Calculated properties

crystal	case	functional	remark	energy (enthalpy) relative to AbBcA BaCcB stacking [meV per unit cell]	vertical separation between the closest atomic planes of neighboring layers [Å]
bilayer of α-In2Se3 (fourfold side up) on α-In2Se3 (fourfold side down) in AbBcA AcBbA stacking	layers pressed together at 1 GPa, registry given from bottom to top, anions as capital letters	optB86b-vdW	not checked against measurements; a layer's own planes slip at some shifts, so it may keep its form only by symmetry; sensitive to the choice of valence shells	185.67	3.588